Ti₅TaRh₆ [Immm, #71]; r2SCAN meta-GGA; n(Ti 3d) per atom summed over filled states 2.8; Ti 3d-band center vs. EF (occupied states) -2.39 eV; n(Ta 5d) per atom summed over filled states 4.0; Ta 5d-band center vs. EF (occupied states) -2.26 eV; n(Rh 4d) per atom summed over filled states 8.3; Rh 4d-band center vs. EF (occupied states) -3.25 eV
ordered Mg₀.₅Zn₀.₅Ni [P4/mmm, #123]; r2SCAN meta-GGA; n(Ni 3d) per atom summed over filled states 9.1; Ni 3d-band center vs. EF (occupied states) -1.72 eV; n(Zn 3d) per atom summed over filled states 10; Zn 3d-band center vs. EF (occupied states) -7.34 eV
La₆RuRh₂Pd [R3, #146]; r2SCAN meta-GGA; n(Rh 4d) per atom summed over filled states 8.4; Rh 4d-band center vs. EF (occupied states) -2.60 eV; n(Pd 4d) per atom summed over filled states 9.2; Pd 4d-band center vs. EF (occupied states) -3.63 eV
LaY₄Se₅ [C2/m, #12]; r2SCAN meta-GGA; n(La 5d) per atom summed over filled states 2.3; n(La 4f) per atom summed over filled states 0.2; La 4f-band center vs. EF (occupied states) -2.16 eV; n(Y 4d) per atom summed over filled states 2.1; n(Se 4p) per atom summed over filled states 4.6; Se 4p-band center vs. EF (occupied states) -5.11 eV
cubic caesium manganese fluoride [Pm3̄m, #221]; r2SCAN+U; n(Cs 5p) per atom summed over filled states 5.9; band center ε_5p − E_VBM of occupied Cs states -6.08 eV; n(Mn 3d) per atom summed over filled states 5.1; band center ε_3d − E_VBM of occupied Mn states -1.45 eV; n(F 2p) per atom summed over filled states 5.8; band center ε_2p − E_VBM of occupied F states -3.24 eV
Sr₃PtSn₃ [C2/m, #12]; r2SCAN meta-GGA; n(Pt 5d) per atom summed over filled states 9.2; Pt 5d-band center vs. EF (occupied states) -3.03 eV; n(Sn 5s) per atom summed over filled states 1.6; Sn 5s-band center vs. EF (occupied states) -7.25 eV; n(Sn 5p) per atom summed over filled states 3.4; Sn 5p-band center vs. EF (occupied states) -2.00 eV
Sc₂Ni₃Zn₄ [Fmmm, #69]; r2SCAN meta-GGA; n(Sc 3d) per atom summed over filled states 2.1; Sc 3d-band center vs. EF (occupied states) -2.17 eV; n(Ni 3d) per atom summed over filled states 8.9; Ni 3d-band center vs. EF (occupied states) -2.04 eV; n(Zn 3d) per atom summed over filled states 10; Zn 3d-band center vs. EF (occupied states) -7.59 eV
elpasolite caesium silver antimony chloride; r2SCAN+rVV10; n(Cs 5p) per atom summed over filled states 6.0; band center ε_5p − E_VBM of occupied Cs states -8.06 eV; n(Ag 4d) per atom summed over filled states 9.9; band center ε_4d − E_VBM of occupied Ag states -2.94 eV; n(Sb 5s) per atom summed over filled states 1.9; band center ε_5s − E_VBM of occupied Sb states -8.08 eV
Hf2Cu2Al [P4/mbm]; r2SCAN meta-GGA; n(Hf 5d) per atom summed over filled states 3.1; Hf 5d-band center vs. EF (occupied states) -2.32 eV; n(Cu 3d) per atom summed over filled states 9.6; Cu 3d-band center vs. EF (occupied states) -3.91 eV; n(Al 3p) per atom summed over filled states 2.7; Al 3p-band center vs. EF (occupied states) -2.82 eV
Nb2Rh5Ga [Pbam]; r2SCAN meta-GGA; n(Ga 4p) per atom summed over filled states 2.3; Ga 4p-band center vs. EF (occupied states) -4.02 eV
C₃₅H₃₀BrFN₄O₄ [P1, #1]; r2SCAN+rVV10; n(C 2p) per atom summed over filled states 2.7; band center ε_2p − E_VBM of occupied C states -4.82 eV; n(H 1s) per atom summed over filled states 0.7; band center ε_1s − E_VBM of occupied H states -5.27 eV; n(O 2p) per atom summed over filled states 4.6; band center ε_2p − E_VBM of occupied O states -3.74 eV
Sr₂In₂Ga [C2/m, #12]; r2SCAN meta-GGA; n(In 5s) per atom summed over filled states 1.3; In 5s-band center vs. EF (occupied states) -5.31 eV; n(In 5p) per atom summed over filled states 2.6; In 5p-band center vs. EF (occupied states) -1.75 eV; n(Ga 4s) per atom summed over filled states 1.2; Ga 4s-band center vs. EF (occupied states) -6.23 eV
Ti₂Ni₂RhIrGa₂ [P4̄m2, #115]; r2SCAN meta-GGA; n(Ir 5d) per atom summed over filled states 8.0; band center ε_5d − E_VBM of occupied Ir states -3.67 eV; n(Ga 4s) per atom summed over filled states 1.2; band center ε_4s − E_VBM of occupied Ga states -7.94 eV; n(Ga 4p) per atom summed over filled states 2.6; band center ε_4p − E_VBM of occupied Ga states -4.07 eV
BiAlGeO₅ [C2/c, #15]; r2SCAN meta-GGA; n(Bi 6s) per atom summed over filled states 1.8; band center ε_6s − E_VBM of occupied Bi states -8.19 eV; n(Bi 6p) per atom summed over filled states 1.3; band center ε_6p − E_VBM of occupied Bi states -3.82 eV; n(Al 3p) per atom summed over filled states 0.7; band center ε_3p − E_VBM of occupied Al states -4.34 eV
SbCl2F5 [P-1]; r2SCAN+rVV10; n(Sb 5s) per atom summed over filled states 0.6; band center ε_5s − E_VBM of occupied Sb states -10.20 eV; n(Sb 5p) per atom summed over filled states 0.8; band center ε_5p − E_VBM of occupied Sb states -6.89 eV; n(Cl 3p) per atom summed over filled states 4.8; band center ε_3p − E_VBM of occupied Cl states -1.97 eV
LaNiCu₄ [P6̄m2, #187]; r2SCAN meta-GGA; n(La 5d) per atom summed over filled states 2.5; La 5d-band center vs. EF (occupied states) -2.92 eV; n(La 4f) per atom summed over filled states 0.2; La 4f-band center vs. EF (occupied states) -2.35 eV; n(Ni 3d) per atom summed over filled states 8.9; Ni 3d-band center vs. EF (occupied states) -1.68 eV